DFT results

[r2SCAN+U] Br6 Co1 Cu4 F1 (space group Cm, #8): volume magnetization μ_0M = 0.080 T, spin polarization P at the Fermi energy = 100 %
[r²SCAN] triclinic copper tungstate (space group P1̄, #2): copper 3d occupation number per atom = 9.2, centroid of the occupied Cu 3d PDOS (E_VBM = 0) = -2.00 eV, tungsten 5d occupation number per atom = 3.1, centroid of the occupied W 5d PDOS (E_VBM = 0) = -4.91 eV, oxygen 2p occupation number per atom = 4.9, centroid of the occupied O 2p PDOS (E_VBM = 0) = -3.48 eV
[r²SCAN] Am1 Ba2 Cd1 O6 (space group Fm3̄m, #225): average Bader charge of Ba = 1.61 e, average Bader charge of Cd = 1.36 e, average Bader charge of Am = 2.47 e, average Bader charge of O = -1.18 e
[r²SCAN] O4 Pt1 Zn2 (space group P4₃22, #95): dE_g/dP = 15.5 meV/GPa, calculated volumetric deformation potential of the energy gap = -2.78 eV, calculated slope of the minimum direct gap vs. ln(V/V_0) = -2.78 eV, bulk modulus = 179 GPa
[r²SCAN] NdCo4B4 (space group P42/n): largest sphere-integrated spin magnetic moment (4f moments omitted) = 0.57 Bohr magnetons
[r2SCAN shifted to the HSE06 gap] Bi1 Cl1 Mn1 S2 (space group Pnma, #62): n_a(589 nm) = 2.82, index of refraction along b at a wavelength of 589 nm = 3.08, refractive index for 589 nm light polarised parallel to the c-axis = 2.95
[r²SCAN] C2 Ga1 In1 Sc4 (space group P6̄m2, #187): R at λ = 450 nm = 39 %, R at λ = 550 nm = 48 %, R at λ = 633 nm = 54 %, R at λ = 650 nm = 55 %
[r2SCAN shifted to the HSE06 gap] Ba1 F7 V1 (space group P2₁/m, #11): lowest photon energy with direct absorption coefficient α_dir ≥ 1 μm⁻¹ = 4.42 eV, calculated onset–gap separation (E_onset − E_gap) = 0.12 eV, lowest photon energy with direct absorption coefficient α_dir ≥ 10 μm⁻¹ = 5.10 eV, α_dir(589 nm) = 0.00 per μm, photovoltaic efficiency limit of a 0.5 μm film from direct optical transitions = 0.0 %